With PBE, we obtain for neutral interstitial O in TiGeO4 in P-421m (24-atom supercell, elemental reference states) a formation energy of 1.98 eV. With PBEsol, we obtain for a neutral missing Sb atom in B3 AlSb (Sb-rich limit, 32-atom supercell) a formation energy of 3.63 eV. With PBE, we obtain for a neutral missing Se atom in Na2SeO in P4/mmm (32-atom supercell, elemental reference states) a formation energy of 0.13 eV. Calculations on a neutral C vacancy in Sn3SiC4 in P-43m (32-atom cell, from the pure elements) with PBE+D3 (remark: doubtful: it includes the strain energy of another functional's geometry) yield a formation energy of 1.52 eV.